Within r2SCAN+rVV10//rev-vdW-DF2, SiH$_2$I on the Si-precovered (16.9 atoms nm⁻²), Si-terminated tetragonal MoSi$_2$(112) surface (1.24 nm² of surface per periodic cell) (remark: the same calculation in rev-vdW-DF2 missed its lab check on clean surfaces; the surface itself rearranges; the layer rearranges into a lower form than its reference; the layer has a lower arrangement that the search missed) is found to have a formation energy (against SiH4(g), HI(g) and H2(g)) of -1.92 eV and a change in adsorption energy from the clean surface (positive if weaker) of -0.09 eV.
chlorine incorporated in place of oxygen in an amorphous Ga-Zn-O network (Ga-to-Zn ratio of 2 to 1) (on a threefold O site with Ga neighbors at 1.87, 1.90 and 1.94 Å in the pristine host, Fermi energy at the conduction band edge, with respect to ½Cl$_2$ and ½O$_2$) was studied in HISS (remark: a learned potential made the glass; not checked against measurements; one site in one model), where its formation energy (charge +1) equals 3.43 eV and its formation energy (charge -1) equals 3.26 eV.
Within HISS, F occupying the oxygen site in a-InGaZnO$_4$ (host O site with Ga/Zn/In/In neighbours originally at 1.90/2.13/2.18/2.25 Å, E$_F$ at CB minimum, w.r.t. ½F$_2$ and ½O$_2$) (remark: a learned potential made the glass; not checked against measurements; one site in one model) is found to have a formation energy (charge +1) of -0.33 eV and a formation energy (charge -1) of 0.31 eV.
Within HISS, O interstitial in an amorphous In-Ga mixed oxide (In:Ga = 1:2 by moles of metal) (site hosting a peroxo group at defect charge 0, each O bound to two Ga (1.91, 1.94 Å for one and 1.99, 2.03 Å for the other), Fermi level at the bottom of the conduction band, with respect to 1/2 O$_2$) (remark: a learned potential made the glass; not checked against measurements, and a related check on crystals missed; a single hole may be bound too weakly; one site in one model) is found to have a formation energy (charge -1) of 0.14 eV.
Within r2SCAN+rVV10//rev-vdW-DF2, adsorbed Mo(NH$_2$)(HF)F$_3$ on β-phase Mo$_2$N(001) with a mixed Mo–N termination (remark: the same calculation in rev-vdW-DF2 missed its lab check; may include the slab's own magnetism) is found to have a formation energy (against Mo(s), HF(g), NH3(g) and H2(g)) of -6.38 eV.
oxygen interstitial near the heterointerface of an amorphous Al$_2$O$_3$ film on amorphous InGaZnO$_4$ (1.5 Å inside a-InGaZnO$_4$ from interface 1, coordinated by 1 O (q = +2) or by 1 Al and 1 Ga (q = -2), E$_F$ = E$_V$ of a-InGaZnO$_4$, O$_2$ molecule reference) was studied in r²SCAN (remark: one site in one model; includes a wider rearrangement of the stack; not converged with the cell's size; its depth differs with its charge; not checked against measurements), where its formation energy (charge -1) equals 2.56 eV.
Within rev-vdW-DF2, CH$_3$CH$_2$CH$_2$ surface species on a RuAl(100) slab with aluminum termination (remark: this method missed its lab check) is found to have a formation energy (against CH4(g) and H2(g)) of 1.32 eV.
Within r2SCAN+rVV10//rev-vdW-DF2, Ir(CH$_2$CHCH$_2$)(CO)$_2$ adsorbed on the Al/Ir-terminated IrAl(110) surface (remark: the same calculation in rev-vdW-DF2 missed its lab check) is found to have a formation energy (against Ir(s), CH4(g), H2O(g) and H2(g)) of 5.17 eV.
Within HISS, an O vacancy near the nitrided SiO$_2$/4H-SiC interface (polar faces) (2.3 Å into the amorphous SiO2 from interface 2, the C face, (000-1), of 4H-SiC against nitrided SiO2, at a site bonded to 2 Si, Fermi level at the VBM of 4H-SiC, against O2 molecules) (remark: one site in one model; not checked against measurements) is found to have a formation energy (charge +1) of 4.96 eV and a formation energy (charge 0) of 6.06 eV.
CHCHCCH on the (211) surface of rhodium was studied in RPBE//rev-vdW-DF2 (remark: the same calculation in rev-vdW-DF2 missed its lab check), where its formation energy (against CH4(g) and H2(g)) equals 5.16 eV.
MoO(OH)I2 adsorbed on Mo(110) was studied in rev-vdW-DF2 (remark: this method missed its lab check), where its formation energy (against Mo(s), HI(g), H2O(g) and H2(g)) equals -6.49 eV.
cyclo[CCCH$_2$CH$_2$CH(O)CH]* on W(110) was studied in rev-vdW-DF2 (remark: this method missed its lab check), where its formation energy (against H2O(g), CH4(g) and H2(g)) equals 3.32 eV.
Within DD-PBE0, nitrogen incorporated in place of oxygen in an amorphous oxide of In, Ga and Zn in the atomic ratio 5:1:6 (originally fourfold-coordinated O site, 1.99 Å to Zn, 2.05 Å to In, 2.12 Å to Zn, 2.31 Å to In, Fermi level at the bottom of the conduction band, ½N$_2$ and ½O$_2$ as references) (remark: a learned potential made the glass; not checked against measurements, and a related check on crystals missed; a single hole may be bound too weakly; one site in one model) is found to have a formation energy (charge 0) of 4.37 eV.
Within optB88-vdW//rev-vdW-DF2, Al(CH3CH(CH2)CH3)(N(CH3)2) adsorbed on Al/Sc-terminated Al3Sc(111) (remark: the same calculation in rev-vdW-DF2 missed its lab check) is found to have a formation energy (against Al(s), CH4(g), NH3(g) and H2(g)) of 2.27 eV.
Within PBEsol, the surface vacancy on fcc Al(210) (larger periodic cell containing 180 sites, ideal bulk-truncated surface) (remark: not checked against measurements; this ideal face wouldn't be stable in equilibrium) is found to have a formation energy (against the bulk) of -0.01 eV.
Within rev-vdW-DF2, CN surface species on a TaSi$_2$(10$\bar{1}$2) slab with silicon termination (remark: this method missed its lab check; the surface itself rearranges) is found to have a formation energy (against CH4(g), NH3(g) and H2(g)) of 1.88 eV.